We ran r²SCAN on Ba$_{4}$SrH$_{4}$(CN$_{2}$)$_{3}$ [C2/m] and found that its atomic volume is 19.8 Å3/atom. When In$_{2}$Te$_{3}$O$_{9}$ [P6$_{3}$/m] is calculated with HSE06, the atomic volume is 17.4 Å3/atom. We ran PBEsol on NbNF$_{2}$ [P3$_{1}$21] and found that its atomic volume is 15.9 Å3/atom. We ran r²SCAN on Mg5V4O9 [P-31m] and found that its atomic volume is 9.6 Å3/atom. We ran r²SCAN on Be$_{2}$YB$_{13}$ [C2/m] and found that its atomic volume is 8.0 Å3/atom. We ran r²SCAN on Ga$_{12}$IrCa$_{4}$ [Im-3m] and found that its atomic volume is 19.1 Å3/atom. When Mg2SeS [P4/mmm] is calculated with r2SCAN+rVV10, the atomic volume is 18.9 Å3/atom. When Pt3Ga4Ge3 [Im-3m] is calculated with r²SCAN, the atomic volume is 17.4 Å3/atom.